crystal & system & theory & remark & result \\
\hline
dissociative electron attachment to gas-phase MoO2F yielding MoOF⁻ + O & - & ωB97M-V//ωB97X-D3(BJ) & not checked against measurements & thermodynamic energy threshold E_thr at 0 K 4.71 eV \\
splitting of the silicon–hydrogen bond of Si(GeH3)2F–H (a cluster mimicking SiGe) by the OH⁻ anion in water & microsolvated by 3 extra waters, 1 mol/L etchant, associative route & ωB97M-V/C-PCM//B3LYP-D4 & this method missed its lab check; the change with temperature is unreliable & log10 of the Eyring rate constant per bond (s⁻¹) at 80 °C and 1 M etchant 4.2 \\